According to r2SCAN+rVV10, the V3B2(110)/NdRhO3(001) interface (remark: this method failed a lab check: work of separation) has a work of separation per unit area of 5.60 J/m^2.